First-principles data

compound, space group, system, theory, remark, result
ZrHfO₄, Pc, "carbon substitutional on oxygen complexed with a tungsten substitutional on hafnium, an ordered alloy, in its lowest form at each charge", DFT-HSE06, the supercell may bias an open shell's anisotropy; its two charges lie on unlike sites or axes; it may have changed its form; not checked against measurements, transition level above the valence band top at +2% biaxial strain in the (001) plane (0/-1) 4.148 eV
amorphous oxide of In and Zn in the atomic ratio 2:1, -, "In atom (bonded to 5 O at 2.07 to 2.20 Å), defect-free, quenched sample 4", LAK on r2SCAN geometries, "such values missed their lab check, which had only other elements; a learned potential made the glass", quadrupole coupling C_Q of ¹¹⁵In 185 MHz
amorphous In-Ga-Zn oxide (In:Ga:Zn = 3:2:1), -, "O atom (bonded to 2 In and 1 Zn; to 3 In and 1 Zn without the defect; 2.21 Å from the defect) at interstitial H (charge -1; as H on metal; nearest metals In at 1.8 Å, In at 2.2 Å, Zn at 2.8 Å, In at 3.2 Å and Ga at 3.4 Å)", HSE06 on r2SCAN geometries, such values missed their lab check; a learned potential made the glass; usually not the lowest form at this charge, quadrupole coupling C_Q of ¹⁷O 5.63 MHz
an extra Co atom in amorphous GeS2, -, "charge 0, mean over cells' lowest sites", PBEsol on r2SCAN geometries, not checked against measurements; a learned potential made the glass; the guest binds to a flaw of the glass in some cells; this method may prefer other sites, solution energy (against bulk Co) -0.03 eV; solution energy (against a free Co atom) -5.85 eV
bilayer of α-In2Se3-type Ga2Te3 (fourfold side down) on α-In2Se3-type Ga2Te3 (fourfold side up) in AcBbA BaAcB stacking, -, "sites lettered from the bottom, anions in capitals", rev-vdW-DF2, "not checked against measurements; rough, as the gap is nearly or fully closed; a layer's own planes slip at some shifts, so it may keep its form only by symmetry; sensitive to the choice of valence shells", interlayer spacing between the facing atomic planes 3.442 Å
protonolysis reaction WCl₅F(g) + HF(g) → WCl₄F₂(g) + HCl(g), -, -, transition-state theory with Eckart tunneling on CCSD(T)//ωB97X-D3(BJ), "the same calculation in ωB97M-V missed its lab check on rates; its basis overbinds saddles with such heavy atoms, so the barrier is probably too low", "log10 of the rate constant in cm³ molecule⁻¹ s⁻¹ (100 °C, high-pressure limit) -25.0; log10 of the rate constant in cm³ molecule⁻¹ s⁻¹ (200 °C, high-pressure limit) -22.5; log10 of the rate constant in cm³ molecule⁻¹ s⁻¹ (300 °C, high-pressure limit) -20.9; log10 of the rate constant in cm³ molecule⁻¹ s⁻¹ (400 °C, high-pressure limit) -19.7"
4H-SiC, -, "interstitial ruthenium atom, net spin 0 μB at charge 0 and 1 μB at charge -1", DFT-HSE06, one charge is never the lowest (negative U); such values missed their lab check, "relaxation energy (charge 0, from the geometry of charge -1) 0.56 eV; Huang Rhys factor (charge 0, from the geometry of charge -1) 18; effective phonon energy (charge 0, along the 0/-1 configuration coordinate) 28 meV; relaxation energy (charge -1, from the geometry of charge 0) 0.78 eV; Huang Rhys factor (charge -1, from the geometry of charge 0) 20; effective phonon energy (charge -1, along the 0/-1 configuration coordinate) 35 meV"
gaseous Mg(O2CH), -, name: (formato)magnesium, binary-encounter-Bethe (BEB) theory on Hartree-Fock orbitals with an ωB97M-V threshold, this method missed its lab check, peak total electron-impact ionization cross section 7.06 Å²
the gas-phase oxidative addition Ru(C2H5)Cp(CO) + HF → RuH(C2H5)CpF(CO), -, -, ωB97X-D3(BJ), -, Hirshfeld charge on the Ru in the first reactant 0.29 e; F-H distance (reacting bond in the second reactant) 0.93 Å; F-H Mayer bond order (reacting bond in the second reactant) 0.97; Hirshfeld charge on the F in the second reactant -0.22 e
Zn diffusion along the (21-31) twin boundary in hcp Ru, -, -, RPBE, the same calculation in r2SCAN missed its lab check, "migration barrier of the pair of substitutional Zn and a vacancy on Ru sites (along [-12-1-3]) 1.85 eV; migration barrier of the pair of substitutional Zn and a vacancy on Ru sites (in the plane, perpendicular to [-12-1-3]) 1.85 eV; migration barrier of the Zn interstitial or interstitialcy (along [-12-1-3]) 1.18 eV; migration barrier of the Zn interstitial or interstitialcy (in the plane, perpendicular to [-12-1-3]) 1.66 eV"
AlN, -, "yttrium substitutional on aluminum complexed with an interstitial hydrogen atom, charge +1, Cs symmetry, local vibrational mode: the 4th highest of 4, mostly of atoms other than the defect's H, in a phonon gap", DFT-r2SCAN, -, share of the mode's kinetic energy (on an N 1.02 Å from the defect's H) 0.47; share of the mode's kinetic energy (on a nearby Y) 0.03; share of the mode's kinetic energy (on the defect's H) 0.03; share of the mode's kinetic energy (on a nearby N) 0.03
Ti at the Σ27 (115)[1-10] symmetric tilt grain boundary in fcc Cu, -, "substituting for Cu, 3.01 solute atoms per nm²", r2SCAN + Landauer transport, this method missed its lab check on pure metals' clean boundaries; may depend on the cell's size; may not be converged, specific resistance added to the clean boundary's 0.251 fΩ m²; specific resistance 0.372 fΩ m²; mean electron reflection probability 29.6 %; Landauer conductance per area 0.7949 ×10¹⁵ S/m²
non-crystalline In–Ga–Zn oxide with [In]:[Ga]:[Zn] = 5:1:6, -, "O atom (bonded to 3 In and 1 Zn at 2.00 to 2.38 Å), defect-free, quenched sample 5", LAK on r2SCAN geometries, such values missed their lab check; a learned potential made the glass, quadrupole coupling C_Q of ¹⁷O -2.15 MHz
α-Al₂O₃, R3̄c, "carbon substitutional on oxygen complexed with a germanium substitutional on aluminum, charge 0, spin 1/2, about C1 symmetry, nucleus: Al with 5 O at 1.88 to 2.03 Å and 1 C at 1.91 Å, 1.91 Å from the atom with the most spin", r2SCAN on HSE06 geometries, the isotropic part lacks core polarization, isotropic ²⁷Al hyperfine coupling a -28.0 MHz; axial ²⁷Al hyperfine coupling b (A∥ = a + 2b) 2.01 MHz
the aqueous cleavage of the Si-N bond of SiF3-NHSi(CH3)3 (a cluster model of SiCN) by F⁻, -, "3 further explicit waters, etchant at 1 mol/L, associative path", PBE0-D3(BJ)/SMD//B3LYP-D4, this method missed its lab check, "Gibbs energy of the reactant complex relative to the separated reactants (25 °C) 24.4 kJ/mol; Gibbs energy of the first transition state relative to the separated reactants (Si-F forms, 25 °C) 27.4 kJ/mol; Gibbs energy of the first intermediate relative to the separated reactants (adduct, 25 °C) -11.2 kJ/mol; Gibbs energy of the second transition state relative to the separated reactants (Si-O forms, 25 °C) 32.0 kJ/mol; Gibbs energy of the second intermediate relative to the separated reactants (adduct, 25 °C) 30.5 kJ/mol; Gibbs energy of the third transition state relative to the separated reactants (2 H transfers, 25 °C) 32.4 kJ/mol"
α-cristobalite SiO2(101) with 4.9 single silanols per nm², -, "band of the rock of CH3 bonded to C (mixed with the rock of CH2 bonded to C and N; the highest in wavenumber of 3 such; one mode per cell) at the reacting site after the step O-H* + SiMe3(NEt2) → O-SiMe2(NEt2)* + CH4, 1.6 nm² cell", r2SCAN+rVV10, the product may have lower forms, share of the named motion in the band 41 %
1T-HfS2, P-3m1, Li on Hf's site, DD-RSH-CAM, -, "distance from the Li atom to its nearest neighbour, S (charge -3) 2.60 Å; displacement of the Li atom from the lattice site (charge -3) 0.02 Å"
h-BN, -, "beryllium substitutional on boron complexed with a nitrogen-on-boron antisite, at the measured lattice, charge 0, Cs symmetry, atom: the defect's N, with 3 N as neighbours", DFT-r2SCAN, -, "on-site force constant (stiffest axis, with all other atoms held) 63.0 eV/Å²; on-site force constant (middle axis, with all other atoms held) 54.6 eV/Å²; on-site force constant (softest axis, with all other atoms held) 0.97 eV/Å²"
cubic AlSc, Pm3̄m, "free-standing [111] NW (diameter 0.77 nm), 14 atoms per repeat, as Al7Sc7", DFT-r2SCAN, "this method missed its lab check on elements' work functions; partly reconstructed from the ideal cut; magnetic here, unlike the bulk, perhaps spuriously", work function 3.52 eV
surface reaction HCOOH_ads → COOH_ads + H_ads on Mo(110) with 1.7 × 10¹⁴ cm⁻² of preadsorbed C₆H₆, -, 1.75 nm² cell, r2SCAN+rVV10//rev-vdW-DF2, "the same calculation in rev-vdW-DF2 missed its lab check on clean surfaces' barriers; the barrier may be too high, as the path starts above the reactants' lowest state; any barrier to entering the layer is left out", energy of the transition state relative to the gas-phase reactant -1.57 eV
sinoite (Si₂N₂O), -, "fluorine substitutional on oxygen complexed with a nitrogen-on-oxygen antisite, charge +1, spin 1/2, about Cs symmetry, nucleus: Si with 1 O at 1.62 Å and 3 N at 1.71 to 1.74 Å, 4.18 Å from the atom with the most spin, mean of 2 alike", DFT-HSE06, the isotropic part lacks core polarization, isotropic ²⁹Si hyperfine coupling a -3.43 MHz; axial ²⁹Si hyperfine coupling b (A∥ = a + 2b) -0.54 MHz
the reaction 9 Cu(acac)2(g) + 22 Al(CH3)3(g) → Cu9Al4(s) + 18 Al(acac)(CH3)2(g) + 30 CH3(g), -, acac: acetylacetonate, rev-vdW-DF2, "this method missed its lab check, putting depositions too far uphill", electronic reaction energy 4.21 eV; reaction free energy with each gas at 1 bar (200 °C) -7.02 eV; reaction free energy with each gas at 1 bar (300 °C) -8.93 eV; reaction free energy with each gas at 1 bar (400 °C) -10.83 eV
clean w-ZnO(101̄0), -, "reaction ZrCp(NMe2)3 → Zr(C5H5)(NMe2)2* + NMe2* (dissociative adsorption), 1.34 nm² cell", rev-vdW-DF2//r2SCAN+rVV10, not checked against measurements, "adsorption energy before reaction (negative if bound) -2.58 eV; reaction energy (from the separated reactants to the product) -2.73 eV; reaction energy (from the separated reactants to the product, at the best site found) -3.54 eV"
monoclinic HfO₂, -, "indium substitutional on hafnium complexed with a nitrogen substitutional on oxygen, charge +3, spin 1/2, on the O site with 3 Hf at a mean 2.08 Å, about C1 symmetry, nucleus: O with 1 N at 1.34 Å, 2 Hf at 2.23 to 2.50 Å and 1 In at 2.25 Å, 1.34 Å from the atom with the most spin", DFT-HSE06, -, principal ¹⁷O hyperfine value (smallest in size) 9.88 MHz; principal ¹⁷O hyperfine value (middle in size) 12.4 MHz; principal ¹⁷O hyperfine value (largest in size) -83.9 MHz; core-polarization part of the isotropic ¹⁷O hyperfine coupling 24.3 MHz
GaP, -, bismuth substitutional on phosphorus, DFT-HSE06, -, highest stable charge 1 e; lowest stable charge 0.00 e
zinc-blende InP, F-43m, "Be on In's site next to a vacancy of P, charge 0, Cs symmetry, local vibrational mode: the 8th highest of 9, in a phonon gap", DFT-r2SCAN, "its lab check passed, but had no case like this", harmonic wavenumber 230 cm-1
grain-boundary diffusion of O in the bcc W Σ13 (510)[001] symmetric tilt boundary, -, -, DFT-PBEsol, the same calculation in r2SCAN missed its lab check, migration barrier of the interstitial O (along [001]) 0.74 eV; migration barrier of the interstitial O (along [1-50]) 3.30 eV
MgO, Fm-3m, "B on Mg's site next to N on O's site, charge -2, C4v symmetry, atom: the defect's B, with 1 N, 4 O and 7 Mg as neighbours", DFT-r2SCAN, -, "single-atom (Einstein) wavenumber (stiffest axis, with all other atoms held) 1007 cm-1; single-atom (Einstein) wavenumber (middle axis, with all other atoms held) 475 cm-1; single-atom (Einstein) wavenumber (softest axis, with all other atoms held) 473 cm-1"
the reaction CHOH* → CH* + OH* on Ir(100), -, -, optB88-vdW//rev-vdW-DF2, the same calculation in rev-vdW-DF2 missed its lab check, activation barrier from the adsorbed reactant 0.44 eV
tetragonal (P42/nmc) Hf0.25Zr0.75O2 with Gd on 6.25% of the cation sites and compensating vacancies on 1.56% of the O sites, -, "stress-free, one quasi-random Zr23Hf7Gd2O63 cell", DFT-HSE06, not checked against measurements; 4f levels left out, computed band gap (counting any defect levels) 5.7 eV
the reaction CHOH* → HCO* + H* on Al-terminated NiAl(100), -, -, rev-vdW-DF2, this method missed its lab check, activation barrier from the adsorbed reactant 0.45 eV
non-crystalline In–Ga–Zn oxide with [In]:[Ga]:[Zn] = 2:3:1, -, "H atom (of a hydroxyl; nearest O at 0.983 and 1.84 Å; its O has In at 2.29 Å (which has 6 O), In at 2.38 Å (5 O), In at 2.41 Å (6 O)) at interstitial H (charge -1; as a hydroxyl; nearest metals Ga at 2.3 Å, In at 2.8 Å, In at 2.8 Å, In at 2.9 Å and Ga at 2.9 Å)", LAK on r2SCAN geometries, "such values missed their lab check, which had only other elements; a learned potential made the glass; metals trap two of the electrons, and in HSE06 such forms are almost never as stable as charge +1; includes a lasting rearrangement of the glass", quadrupole coupling C_Q of ²H 0.234 MHz; field-gradient asymmetry η 0.04